First-principles data

Crystal; Space group; Case; Functional; Remark; Result
CuF3Tl; I4/mcm, #140; -; r2SCAN; -; net spin moment 0.00 Bohr magnetons per atom
Ti2Mo5S13; P63/m; (0001) surface; RPBE; on the Ti side of (0001), nearest to Ti; "DFT-RPBE H2 dissociation barrier starting from the gas-phase molecule 0.71 eV; RPBE energy barrier for H2 dissociation from the molecularly adsorbed state 0.92 eV; transition-state energy ETS for dissociative adsorption of H2 with the RPBE functional 0.71 eV; DFT-RPBE energy of side-by-side H2 dissociation products 0.66 eV"